DFT results

- BaPdPtO6 in P312: r2SCAN mean spins with what they induce (Pt) 2 μB
- tetragonal MnGe$_{2}$O$_{6}$ in P4$_{2}$/mnm, tetragonal: r2SCAN+U mean spins with what they induce (Mn) 3 μB